Cd2SnSiAs4 in I-4, 119Sn Mössbauer spectrum by r²SCAN+rVV10 -> isomer shift against CaSnO3 or SnO2 (Sn) 1.81 mm/s, quadrupole splitting (Sn) 0.05 mm/s, field gradient Vzz (Sn) -0.66 ×10²¹ V/m², field gradient's asymmetry (Sn) 0.00
RhPd3As2 in Ibam, #72 by r2SCAN -> permittivity at 633 nm (ε1) -0.11, permittivity at 633 nm (ε2) 17
Ho2RhIn8 in P4/mmm, #123 by r2SCAN -> states at the Fermi level per eV per atom of its element (Ho 5d) 0.45, states at the Fermi level per eV per atom of its element (Rh 4d) 0.39, states at the Fermi level per eV per atom of its element (In 5s) 0.085, states at the Fermi level per eV per atom of its element (In 5p) 0.23
Sc8RuZn2 in C2/m, #12, Mössbauer hyperfine parameters of 99Ru by r2SCAN -> isomer shift against Ru metal (Ru) 0.21 mm/s, quadrupole coupling (Ru) -0.63 mm/s, field gradient Vzz (Ru) -8.13 ×10²¹ V/m², field gradient's asymmetry (Ru) 0.44